Calculated properties

At the r2SCAN+rVV10 level, cesium potassium indium telluride (Cs4KInTe4) [I-4] shows a calculated band gap of 1.84 eV.
According to DFT-r2SCAN, thorium iridium sulfide (Th2IrS) [R-3m] has a calculated band gap of 0.00 eV.
According to DFT-HSE06, Li2CaGe [Pnnm] has a calculated band gap of 0.29 eV.
At the GW (G₀W₀@HSE06) level, Rb2SiH6 [Fm-3m] (start: HSE06) shows a calculated band gap of 5.07 eV.